First-principles data

compound & symmetry & system & theory & volume [Å³/atom] \\
\hline
AlIn3N2PAs & P1 & -2% uniaxial strain along [001] & r2SCAN & 19 \\